Simulation summary

Crystal  Symmetry  Functional  Formation energy [eV/atom]
Sr2HfMnO6  Fm-3m, cubic  PBE+U  -3.16